Simulation summary

Q: What does r2SCAN+rVV10 give for a t-Hf0.5Zr0.5O2 (100) slab in vacuum (P42/nmc, 8 cation layers) (indices based on a 3.6 × 3.6 × 5.2 Å unit cell, layered Hf/Zr ordering, 4 adsorbed H2O per face, 37 Å² surface cell) (remark: not checked against measurements; some molecules are loosely bound and turn easily; sensitive to the arrangement of H)?
A: The size of the vacuum-level shift from one face to the other is 0.00 eV.

Task: estimate the ωB97M-V//ωB97X-D3(BJ) result for the gas-phase dissociative ionization e⁻ + Mg(CF3)Cl → Mg(CF3)⁺ + Cl + 2 e⁻ (remark: not checked against measurements).
Answer: thermochemical threshold at 0 K 12.25 eV